First-principles data

LuMnO3 (P63cm) by PBE+D3 → elastic stiffness c33 341 GPa, elastic stiffness c44 94.7 GPa, elastic stiffness c66 54.3 GPa
gamma-CuBr (F-43m) by r2SCAN → elastic stiffness c33 58.3 GPa, elastic stiffness c44 18.7 GPa, elastic stiffness c66 18.7 GPa; vs observed: C44 14.7 GPa
CoP3 (Im-3) by optB86b-vdW → elastic stiffness c33 326 GPa, elastic stiffness c44 114 GPa, elastic stiffness c66 114 GPa
face-centered cubic platinum by revPBE → elastic stiffness c33 290 GPa, elastic stiffness c44 53.9 GPa, elastic stiffness c66 53.9 GPa; vs observed: C44 76.5 GPa (single crystal, 300 K)